compound	method	d(Ru–O) at the transition state for the bond being cleaved [angstrom]	magnitude of the TS imaginary frequency with the slab atoms held fixed [1/cm]	Q_ads^TS (Bader, net) [e]	E_ZPE(TS) − E_ZPE(IS) [eV]
dissociation step *Ru(OH)F4 → *RuF4 + *OH on the (0001) facet of Ru	rev-vdW-DF2	2.58	97	-1.55	-0.06